Computed values

amorphous oxide with a metal composition of In:Ga:Zn = 1:2:1, O atom (bonded to 1 In and 3 Zn; 3.69 Å from the defect) at an O vacancy (charge +2; the missing O was bonded to 2 In, 1 Ga and 1 Zn; nearest metals In at 2.3 Å, In at 2.5 Å, Ga at 2.5 Å, Zn at 2.5 Å and In at 3.3 Å) | r²SCAN (remark: not checked against measurements; a learned potential made the glass; without the cell's charged background, about 0.2 eV higher per unit of positive charge; with the core hole its sign may differ) | initial-state O 1s binding-energy shift (relative to its element's mean in the defect-free film): 0.69 eV | initial-state O 1s binding-energy shift (relative to the same atom without the defect): 0.33 eV
amorphous Al₂O₃/amorphous InGaZn₄O₇ heterostructure, Zn atom (bonded to 3 O at 1.97 to 2.11 Å and 1 N at 2.05 Å; bonded to the added N; 0.4 Å into the amorphous InGaZn4O7 from the interface) at an O vacancy with 2 N in place of 2 O beside it (charge +3; spin moment 1 μB; 0.8 Å into the amorphous Al2O3 from the interface) in a stack | HSE06 ΔSCF (remark: atoms' shifts narrowly missed their lab check; one small model of the interface; the mean of any spin-split line; includes a wider rearrangement of the stack; atoms move off their sites) | core-level Zn 2p binding-energy shift (relative to the mean line inside the amorphous InGaZn4O7 without the defect): 1.09 eV
the aqueous cleavage of the Si-O bond of Si(OH)F2-OSi(OH)3 (a cluster model of SiO2) by H2F3⁻, 3 further explicit waters, etchant at 1 mol/L, associative path | LC-ωPBE-D3(BJ)/SMD//B3LYP-D4 (remark: this method missed its lab check) | Gibbs energy of the third intermediate relative to the separated reactants (adduct, 25 °C): -22.7 kJ/mol | Gibbs energy of the fourth transition state relative to the separated reactants (H transfer, 25 °C): -15.0 kJ/mol | Gibbs energy of the fourth intermediate relative to the separated reactants (adduct, 25 °C): -15.3 kJ/mol | Gibbs energy of the fifth transition state relative to the separated reactants (Si-O breaks and H transfer, 25 °C): -1.1 kJ/mol | Gibbs energy of the product complex relative to the separated reactants (25 °C): -12.7 kJ/mol
amorphous In-Ga-Zn oxide (In:Ga:Zn = 3:1:1), H atom (neighbours In at 2.02 Å (which has 5 O), In at 2.11 Å (4 O); nearest O at 2.67 and 2.74 Å) at an O vacancy holding one H (charge -1; as H on metal; the missing O was bonded to 4 In; nearest metals In at 2.2 Å, In at 2.3 Å, In at 2.5 Å, In at 2.6 Å and Ga at 3.5 Å) | r²SCAN (remark: such values missed their lab check, which had only other elements; a learned potential made the glass; it may ionize in a larger cell; metals trap two of the electrons, and in HSE06 such forms are almost never as stable as charge +1) | quadrupole coupling C_Q of ²H: -0.021 MHz | field-gradient asymmetry η: 0.82
Ge in #227, ordered alloy with sulfur at a site fraction x = 1/16 on the germanium sublattice, neutral Ge₁₅S supercell, space group R3m, uniaxial tension along [111], all other stress components relaxed | r²SCAN | volume change (at 1% tensile strain): 0.5 % | volume change (at 2.5% tensile strain): 1.1 % | volume change (at 5% tensile strain): 2.5 % | volume change (at 7.5% tensile strain): 4.2 % | volume change (at 10% tensile strain): 6.0 % | volume change (at 12.5% tensile strain): 7.8 %
bare (100) face of diamond, reconstructed 2×1 with symmetric dimers, surface C atom (bonded to 3 C, and to C of the adsorbate; 0.1 Å above the adsorbate-free surface's top heavy atom; one of 4 alike) beside intact adsorbed pyridine, coverage 0.99 × 10¹⁴ cm⁻² | r²SCAN ΔSCF on r²SCAN+rVV10 geometries | core-level C 1s binding energy (from the vacuum level of the adsorbate-free surface, calibrated to one measured line): 290.29 eV | core-level C 1s binding-energy shift (relative to the substrate's own line): -0.66 eV | initial-state part of the C 1s shift (relative to the substrate's own line): -0.62 eV | final-state (screening) part of the C 1s shift (relative to the substrate's own line): -0.04 eV
short-circuited W(110)/ZrO₂(001)/W(110) capacitor with a polar Pca2_1 film, 8 cation planes thick, bcc W strained to fit the film, abrupt single-domain model, polarization counted from cubic fluorite, with 1 O added for each outermost cation at its top interface | RPBE on r²SCAN+rVV10 geometries (remark: not checked against measurements) | difference between the polarities in the two interfaces' mean electron barrier (polarized up minus down): -0.46 eV | energy difference between the polarities (polarized up minus down): 0.06 J/m²
4H-SiC, Mg–Sc defect pair (Mg_Si–Sc_Si), 4H crystal, complex on hexagonal (h) and cubic (k) silicon sites, Q = 0, electron spin 3/2, roughly Cs geometry | PBEsol on HSE06 geometries (remark: such values missed their lab check; the ground state is unsure; not corrected for spin contamination; values under 150 MHz may be the supercell's; D's sign means little) | zero-field splitting D (spin-spin part only): -206 MHz | size of the zero-field splitting E (spin-spin part only): 62 MHz
alpha-As₂Se₃, Co atom occupying an As lattice site (Co_As), at Wyckoff position 4e with 3 Se neighbours, mean distance 2.42 Å, chemical potentials of 0 eV (Co) and 0 eV (As) relative to their elemental phases | r²SCAN+rVV10 with HSE06 band edges (remark: not checked against measurements) | formation energy with Fermi level at valence band top (charge +1): 0.70 eV | formation energy with Fermi level at valence band top (charge 0): 0.93 eV | formation energy with Fermi level at valence band top (charge -1): 1.63 eV | formation energy with Fermi level at valence band top (charge -2): 3.72 eV | formation energy with Fermi level at valence band top (charge -3): 5.80 eV | formation energy with Fermi level in mid gap: 0.63 eV
Br/InP(110) with 8.2 Br atoms nm⁻² adsorbed on the originally clean surface, removal of one surface atom as InBr(g), surface area of 1.47 nm² per cell | RPBE//r²SCAN+rVV10 (remark: not checked against measurements; a rebuilt layer, which a real surface needn't reach; an upper bound) | removal energy (at the easiest site found, with any ligands taken from the surface): 1.51 eV
Ga₂O₃ in the amorphous state, O atom (bonded to 3 Ga; 3.33 Å from the defect) at an O vacancy (charge +2; the missing O was bonded to 4 Ga; nearest metals Ga at 2.1 Å, Ga at 2.1 Å, Ga at 2.3 Å, Ga at 2.4 Å and Ga at 3.1 Å) | r²SCAN (remark: such values missed their lab check; a learned potential made the glass) | quadrupole coupling C_Q of ¹⁷O: 4.39 MHz | field-gradient asymmetry η: 0.56
GaMe3 adsorbed on AlN(0001), with three F for every four top Al atoms, coverage 1.00 per nm², intact | r²SCAN+rVV10 in VASP (remark: not checked against measurements; the slab has an unscreened polarization field; at best metastable, as a reacted form is lower in r2SCAN+rVV10; a bond of the surface opens) | adsorption energy (negative if bound): -2.52 eV